transition-state theory on rev-vdW-DF2//r2SCAN+rVV10 run on methylated amorphous SiO2 (a model of SiOCH), with 2.8 Si-CH3 and 1.4 OH per nm², (1-ethyl-1,4-cyclohexadiene)(ethylbenzene)ruthenium adsorbed, 1.45 nm² cell (remark: not checked against measurements; one patch of a glass that a learned potential made; the slab may have a lower form) finished: Arrhenius activation energy of molecular desorption (250 °C) = 0.66 eV, log10 of the rate constant of molecular desorption in s⁻¹ (150 °C) = 10.5, log10 of the rate constant of molecular desorption in s⁻¹ (250 °C) = 12.1, log10 of the rate constant of molecular desorption in s⁻¹ (350 °C) = 13.1